Calculated properties

PBEsol on rescaled r²SCAN geometries predicts that a self-supporting film (orientation (111), thickness 0.81 nm) of RhSi (No. 198) (Rh-terminated upper face with the next Si layer 0.81 Å below the cut, dissimilar lower face, 12 atomic layers, I ∥ [10-1] at 300 K) (remark: not checked against measurements; very sensitive to the Fermi level) has a ballistic-limit G/W of 2.75 G₀/nm, a G_ballistic/A of 0.264 ×10¹⁵ S/m², a ballistic conductance per unit area relative to bulk of 2.62 and an electrical conductivity normalized to the bulk value for the same constant relaxation time of 1.33.

r²SCAN+rVV10//rev-vdW-DF2 gives H loss from cyclo[C(CH2CH3)CH2CH2CH2CHCH]* to the surface, giving cyclo[C(CH2CH3)CH2CH2CHCHCH]* + H*, on Mo(110) (remark: the same calculation in rev-vdW-DF2 missed its lab check) an energy barrier for the surface reaction from the adsorbed initial state of 0.28 eV.